First-principles data

formula	case	theory	remark	monolayer formation energy per molecule from the uncoated substrate and the vapor (negative values favorable) [eV]
bare wurtzite ZnO(10-10)	ordered monolayer of the phosphonic acid C6H6F9O3P (R-PO(OH)2 → RPO3H* + H*, R = 1H,1H,2H,2H-perfluorohexyl, H* on a surface anion), 2.98 molecules per nm², 1 per cell	r²SCAN+rVV10 on rev-vdW-DF2 geometries	not checked against measurements	-4.11
pristine (111) facet of Al	ordered monolayer of the phosphonic acid C10H6F17O3P (R-PO(OH)2 → RPO3* + H2, R = 1H,1H,2H,2H-perfluorodecyl), 2.9 molecules per nm², 1 per cell	r²SCAN+rVV10 on rev-vdW-DF2 geometries	not checked against measurements; a thicker slab binds a little more weakly	-4.16